Calculated properties

Compound, Symmetry, Case, Method, Remark, Result
antifluorite K2PtCl6, Fm-3m, Cl vacancy, r²SCAN+rVV10 with HSE06 band edges, -, "ZPL energy for electron capture by the +1 charge state 1.91 eV; reorganisation energy λ for electron capture by a centre of charge +1 0.74 eV; ⟨ħω⟩ (e⁻ capture, initial q = +1) 34 meV; lower bound on the HR factor for electron capture at charge +1 22.0; classical barrier height E_b for radiationless electron capture at defect charge +1 0.46 eV; PL peak position for radiative electron capture by the +1 charge state 1.17 eV"
ilmenite-type ZnSnO3, R-3, Sn vacancy, r²SCAN with HSE06 band edges, further charges may be stable, ZPL position for hole capture by a center of charge 0 1.77 eV; relaxation energy for hole capture in charge state 0 0.87 eV; average phonon energy for hole capture in charge state 0 28 meV; lower limit on the Huang–Rhys factor for hole capture by a center of charge 0 31.7; classical NMP hole-capture barrier (initial charge state 0) 0.23 eV; photoluminescence peak energy for radiative recombination of a valence-band hole with the defect in charge state 0 0.89 eV
fergusonite lanthanum niobate, "C2/c, monoclinic", H interstitial, r²SCAN with HSE06 band edges, -, ZPL position for hole capture by a center of charge -1 3.59 eV; relaxation energy for hole capture in charge state -1 2.50 eV; photoluminescence peak energy for radiative recombination of a valence-band hole with the defect in charge state -1 1.09 eV; emission FWHM at 300 K for hole capture in charge state -1 0.91 eV
Li2SrGeS4, "I-42m, tetragonal", Na at the Sr position, r²SCAN with HSE06 band edges, -, "ZPL energy for electron capture by the 0 charge state 2.84 eV; reorganisation energy λ for electron capture by a centre of charge 0 0.73 eV; ⟨ħω⟩ (e⁻ capture, initial q = 0) 33 meV; lower bound on the HR factor for electron capture at charge 0 22.3; classical barrier height E_b for radiationless electron capture at defect charge 0 1.52 eV; PL peak position for radiative electron capture by the 0 charge state 2.11 eV"